Calculated properties

r2SCAN meta-GGA predicts that an O atom (bonded to 2 In and 2 Zn; 2.85 Å from the defect) at an O vacancy holding two H (charge 0; as two H on metals; the missing O was bonded to 2 In, 1 Ga and 1 Zn; nearest metals Zn at 1.9 Å, In at 2.2 Å, Ga at 2.3 Å, In at 2.6 Å and Zn at 3.1 Å) in amorphous In-Ga-Zn oxide (In:Ga:Zn = 2:1:2) (remark: not checked against measurements; a learned potential made the glass; includes a lasting rearrangement of the glass; with the core hole its sign may differ) has an O 1s XPS binding energy shift (initial-state approximation) referenced to the mean of all O sites in the defect-free film of -0.27 eV and an initial-state chemical shift of the O 1s XPS binding energy from the same atom's defect-free value of 0.10 eV.